DFT results

Co₃Ni₅ (Cmmm, #65) by HSE06 hybrid DFT => calculated band gap Eg 0.00 eV
BaV₃O₈ (P2₁/m, #11) by HSE06 hybrid DFT => calculated electronic gap between occupied and empty levels 2.801 eV, largest local magnetic moment (spin contribution) 0.763 μB
La₂Zn₅Sn (P2₁/m, #11), neutral Zn antisite on the Sn site, 32-atom supercell by r2SCAN meta-GGA => density of states N(E) averaged over approximately EF ± 0.4 eV 0.509 states/eV per atom
RbSbTe₂ (R3m, #160) by PET-MAD-S 1.6 (machine-learned potential) => c44 16.01 GPa, Voigt-Reuss-Hill Poisson ratio ν_VRH 0.282, aggregate compressional wave velocity VP 2.894 km/s, aggregate shear-wave velocity VS 1.596 km/s, ΘD (elastic) 157.5 K
(100)-oriented Sc₂MnGe₂ surface (P4/mbm, #127), 13.0 Å thick by r2SCAN+rVV10 (remark: not the ground state) => density of states N(E) averaged over approximately EF ± 0.2 eV 0.511 states/eV per atom, spin polarisation near the Fermi level 1.40 %, largest local magnetic moment (spin contribution) 4.207 μB
(110)-oriented CsBeCl₃ surface (C2/m, #12), 20.9 Å thick by PBEsol+D3(BJ) => VBM depth below vacuum 6.44 eV
Ti3Rh4Au (R-3m) by WC (remark: doubtful: it includes the strain energy of another functional's geometry) => formation energy from the elements -0.72 eV per atom
TeO3 (R-3c), Y substituting for Te, 1 in 8 by r2SCAN-L (remark: doubtful: it includes the strain energy of another functional's geometry) => substitution energy -1.81 eV
Sc4MoWO12 (Amm2) by MGGAC (remark: doubtful) => hole effective mass (harmonic mean over directions) 1.939 mₑ
zinc-blende GaN (F-43m, #216), Cr substituting for Ga, doped with 12.5% chromium by DFT-LDA => total spin moment per cell 2.984 μB, largest local magnetic moment (spin contribution) 2.819 μB
YTaN2O (Pmc21), (110) surface, 9.4 Å film by HSEsol => E_vac − E_CBM 3.05 eV
Y₂ScNiZn₂ (P2/m, #10) by HISS => atomic volume 20.4 A^3/atom